With DFT (r2SCAN), we obtain for Ti3Al5 (space group Pmmm) an E_form of -0.45 eV/atom. Calculations on CoPO4 (space group P21) with r2SCAN+U yield an E_form of -1.88 eV/atom. Calculations on CoInGaO4 (space group Imma) with r2SCAN+U yield an E_form of -1.80 eV/atom. With DFT (r2SCAN), we obtain for CaY2CuAu2In3 (space group Amm2) an E_form of -0.73 eV/atom. With DFT (r2SCAN), we obtain for K4IrO5 (space group I4) an E_form of -1.34 eV/atom. Calculations on K2SbF5 (space group Cmcm) with DFT (r2SCAN) yield an E_form of -2.83 eV/atom. Calculations on Zr2Fe2Zn (space group Immm) with DFT (r2SCAN) yield an E_form of -0.07 eV/atom. Calculations on Zr8Bi2S (space group C2/m) with DFT (r2SCAN) yield an E_form of -0.55 eV/atom. With DFT (r2SCAN), we obtain for Mg3AsN (space group R-3c) an E_form of -0.89 eV/atom. With r2SCAN+rVV10, we obtain for C16H11BrCl2O2 (space group P-1) an E_form of -0.10 eV/atom. With r2SCAN+rVV10, we obtain for ordered BiAs0.5P0.5 (space group R3m) an E_form of 0.07 eV/atom. With DFT (r2SCAN), we obtain for Sr3CaNi (space group Pm-3m) an E_form of 0.06 eV/atom. Calculations on La2CoGaBi (space group P4/mmm) with r2SCAN+rVV10 yield an E_form of -0.67 eV/atom. With DFT (r2SCAN), we obtain for MgPd8Zn2 (space group C2/m) an E_form of -0.42 eV/atom. Calculations on SrAg2Al (space group R-3m) with DFT (r2SCAN) yield an E_form of -0.26 eV/atom. Calculations on C2H7N7 (space group Pnma) with r2SCAN+rVV10 yield an E_form of -0.05 eV/atom. Calculations on CaMgAg2 (space group P4/mmm) with DFT (r2SCAN) yield an E_form of -0.23 eV/atom. With DFT (r2SCAN), we obtain for LaPt2Ga (space group Pnma) an E_form of -1.12 eV/atom. With DFT (r2SCAN), we obtain for Y3Ga2Al7 (space group Cmmm) an E_form of -0.44 eV/atom. With DFT (r2SCAN), we obtain for Y3Co4Si4 (space group Immm) an E_form of -0.66 eV/atom. Calculations on LaAg2Zn2 (space group I4/mmm) with DFT (r2SCAN) yield an E_form of -0.26 eV/atom. Calculations on Na2PdSnF8 (space group P-1) with DFT (r2SCAN) yield an E_form of -2.50 eV/atom. With DFT (r2SCAN), we obtain for Ta4CoZn (space group P4/mcc) an E_form of -0.10 eV/atom. Calculations on KGaBr6 (space group P1) with r2SCAN+rVV10 yield an E_form of -0.98 eV/atom. Calculations on ScRuB4 (space group Pbam) with DFT (r2SCAN) yield an E_form of -0.68 eV/atom. With DFT (r2SCAN), we obtain for PdSeS (space group C2/m) an E_form of -0.28 eV/atom. With r2SCAN+rVV10, we obtain for CdP15 (space group P-1) an E_form of 0.02 eV/atom. With r2SCAN+rVV10, we obtain for InSn4As5 (space group R3m) an E_form of -0.04 eV/atom. With DFT (r2SCAN), we obtain for W2AlSi3 (space group P4mm) an E_form of -0.27 eV/atom. Calculations on BaAg2TiSe3S (space group P1) with r2SCAN+rVV10 yield an E_form of -1.15 eV/atom. Calculations on NaTl3Be2F8 (space group P-3m1) with DFT (r2SCAN) yield an E_form of -2.80 eV/atom. Calculations on PdC8O2N2H10I2 (space group P-1) with r2SCAN+rVV10 yield an E_form of -0.16 eV/atom.